Computed values

According to rVV10, SnMoS₄ in Pm, No. 6 has a density of states within about 0.2 eV of the Fermi level of 0.409 states/eV per atom, a shear modulus (Hill average) of 16.52 GPa, a Young's modulus (Hill average) of 43.02 GPa and a Poisson's ratio (Hill average) of 0.302.
At the r²SCAN level, LaHg3Al in I4mm (-0.5% biaxial strain in the (001) plane) shows a density of states within about 0.2 eV of the Fermi level of 0.396 states/eV per atom, an energy relative to the unstrained cell of 0.350 meV/atom and a mean in-plane stress, positive in tension of -0.456 GPa.
At the HSE level, TiPt₃In₂ in P4/mmm, No. 123 shows a density of states within about 0.2 eV of the Fermi level of 0.263 states/eV per atom.
According to HSE, ZrNi₆Al in P4/mmm, No. 123 has a density of states within about 0.2 eV of the Fermi level of 0.458 states/eV per atom.
According to GGA-PBEsol, TiRuCoGa in F4̄3m, No. 216 has a density of states within about 0.2 eV of the Fermi level of 0.139 states/eV per atom, a shear modulus (Hill average) of 111.6 GPa, a Young's modulus (Hill average) of 286.9 GPa, an elastic constant C11 of 361.3 GPa, an elastic constant C12 of 153.7 GPa and an elastic constant C44 of 117.1 GPa.
At the rVV10 level, 1T-NbSe₂ (+0.75% strain applied along the [11̄00] axis) shows a density of states within about 0.2 eV of the Fermi level of 0.657 states/eV per atom, a mean Fermi velocity of 4.205 10⁵ m/s, an energy relative to the unstrained cell of 0.398 meV/atom and a uniaxial stress, positive in tension of 0.732 GPa.
At the r²SCAN level, BeZnSnPbBi₄ in I4̄, No. 82 shows a density of states within about 0.2 eV of the Fermi level of 0.130 states/eV per atom.
At the GGA-PBEsol level, TiNbVW in F4̄3m, No. 216 (ε_biax = +1.5% in the (001) plane) shows a density of states within about 0.2 eV of the Fermi level of 1.649 states/eV per atom, a mean Fermi velocity of 3.829 10⁵ m/s, an energy relative to the unstrained cell of 5.272 meV/atom and a mean in-plane stress, positive in tension of 3.669 GPa.
At the AM05 level, LaPdSi in P6̄m2, No. 187 (+1.2% strain applied along the [11̄00] axis) shows a density of states within about 0.2 eV of the Fermi level of 0.818 states/eV per atom, a mean Fermi velocity of 3.559 10⁵ m/s, an energy relative to the unstrained cell of 0.799 meV/atom and a uniaxial stress, positive in tension of 0.842 GPa.
At the WC level, SrLaPd₂ in P4/mmm, No. 123 shows a density of states within about 0.2 eV of the Fermi level of 0.519 states/eV per atom.
At the HSE level, TiP-type ZrAs (P63/mmc before relaxation) shows a density of states within about 0.2 eV of the Fermi level of 0.238 states/eV per atom.
At the GGA-PBEsol level, Nb₃Ti₄Mo in P4/mmm, No. 123 shows a density of states within about 0.2 eV of the Fermi level of 1.828 states/eV per atom.
At the GGA-PBEsol level, NbW₂Au₃ in P4/mmm, No. 123 (cell parameters taken from NbW₂Ir₃) shows a density of states within about 0.2 eV of the Fermi level of 0.925 states/eV per atom, a Drude plasma energy (mean over directions) of 6.717 eV, a Drude plasma energy (in the basal plane) of 7.366 eV, a resistivity times mean free path, ρλ (mean over directions) of 6.417 10⁻¹⁶ Ω m² and a resistivity times mean free path, ρλ (in the basal plane) of 5.105 10⁻¹⁶ Ω m².
At the M06-SX level, Sr₂RuGa in R3m, No. 160 (ε_biax = +0.75% in the (0001) plane) shows a density of states within about 0.2 eV of the Fermi level of 0.711 states/eV per atom.
At the r2SCAN+SOC level, Mg₄CuGa in I422, No. 97 shows a density of states within about 0.2 eV of the Fermi level of 0.350 states/eV per atom.
At the DFT-LDA level, NbSiAs in P4/nmm, No. 129 (ε_biax = -1% in the (110) plane) shows a density of states within about 0.2 eV of the Fermi level of 0.203 states/eV per atom.